Computed values

## Zn2HgSe3 in I-4m2, bands: hse06, direction: fastest, kelvin: 300, field: 100, length: 50
ensemble Monte Carlo (on r2SCAN's valleys corrected by HSE06) results
mean velocity of electrons over their first 50 nm at 100 kV/cm: 4.10 10⁷ cm/s
electron mobility along the field by Monte Carlo: 1100 cm²/(V s)